Computed values

Calculations on a neutral Li interstitial in MgZn3SSe3 (P3m1) (32-atom cell) with SCAN+rVV10 yield a theoretical widest gap near the Fermi level of 1.982 eV and a theoretical gap between filled and empty levels of 0.000 eV.
Calculations on Mn replacing Ca in scheelite-type CaWO4 (12.5% Mn) with DD-PBE0 yield a theoretical widest gap near the Fermi level of 6.570 eV, a theoretical gap between filled and empty levels of 6.570 eV, a net spin moment of the cell of 5 μB and a largest spin moment on one atom of 4.619 μB.